Computed values

Pd₅CuZn₂ (space group Pbam, orthorhombic) | r2SCAN | Pd 4d orbital occupancy per atom: 9.5 | EF-referenced center of mass of the occupied Pd 4d partial DOS: -2.54 eV | Cu 3d orbital occupancy per atom: 9.8 | EF-referenced center of mass of the occupied Cu 3d partial DOS: -2.05 eV | Zn 3d orbital occupancy per atom: 10 | EF-referenced center of mass of the occupied Zn 3d partial DOS: -6.94 eV